Simulation summary

Calculations on the etch step (*O)SiF3 + HCl(g) → *OH + SiClF3(g) (HCl breaking the last Si-O back bond; once the site has reacted with 2 HF) on amorphous SiO2 surface with an OH density of 4.1 nm⁻² (at a site where one Si atom starts bonded to F at 1.57, F at 1.57, F at 1.57, O at 1.59 Å, 1.45 nm² cell) with transition-state theory on HSE06-D3(BJ)//r2SCAN+rVV10 (remark: r2SCAN+rVV10 missed its lab check on barriers; one patch of a glass that a learned potential made; one site of one small amorphous model; the surface is metastable, as it has a lower form) yield a log10 of the pseudo-first-order rate constant in s⁻¹ per free site, from the gas at 1 Torr and 25 °C of -14.9, a log10 of the pseudo-first-order rate constant in s⁻¹ per free site, from the gas at 1 Torr and 250 °C of -7.7, a log10 of the pseudo-first-order rate constant in s⁻¹ per free site, from the gas at 1 Torr and 600 °C of -3.8, a log10 of the first-order rate constant in s⁻¹ for reaction of the adsorbed reactant at 25 °C of -14.2, a log10 of the first-order rate constant in s⁻¹ for reaction of the adsorbed reactant at 250 °C of -2.9 and a log10 of the first-order rate constant in s⁻¹ for reaction of the adsorbed reactant at 600 °C of 3.1.